Simulation summary

the aqueous reaction of HCl with the In-silicate model cluster [In(OH)3-OSi(OH)3]⁻ to break the In-O bond (3 further explicit waters, etchant at 1 mol/L, its parts already together, a path on which the metal first binds the new group) was studied in r2SCAN-D4/SMD//B3LYP-D4 (remark: this method missed its lab check; includes the metal's uptake of water; the metal may hold too few waters; forms with a further bridge, which can be much lower, were left out), where its Gibbs energy of the reactant complex relative to the separated reactants (25 °C) equals -64.1 kJ/mol and its Gibbs energy of the second transition state relative to the separated reactants (2 H transfers, 25 °C) equals -65.0 kJ/mol.
Within PBEsol on HSE06 geometries, the Ir interstitial (Ir_i) in β-silicon nitride (charge -2, spin 1/2, about C3h symmetry, nucleus: Si with 4 N at 1.72 to 1.74 Å, 6.05 Å from the atom with the most spin, mean of 6 alike) (remark: this charge is never the stable one; the isotropic part lacks core polarization) is found to have an isotropic ²⁹Si hyperfine coupling a of -1.57 MHz and an axial ²⁹Si hyperfine coupling b (A∥ = a + 2b) of -0.05 MHz.
Within BEEF-vdW on rev-vdW-DF2 geometries, an ordered monolayer of the phosphonic acid C11H25O3P (R-PO(OH)2 → RPO3H* + ½ H2, R = undecyl) on pristine Rh(111) (3.22 molecules per nm², 1 per cell) (remark: this kind of calculation missed its lab check; such changes were mostly too negative) is found to have a change in work function on coating of -1.13 eV.
The band of the umbrella of CH3 bonded to C (the higher in wavenumber of 2 such; 2 modes per cell) at the reacting site after the step Ru(dmbd)(CO)3 → Ru(dmbd)(CO)2* + CO* (dmbd = 2,3-dimethylbutadiene) on bare Mo(110) surface (1.1 nm² cell) was studied in rev-vdW-DF2 (remark: not checked against measurements; the product may have lower forms), where its infrared intensity (per cell, field normal to the surface) equals 1.2 km/mol.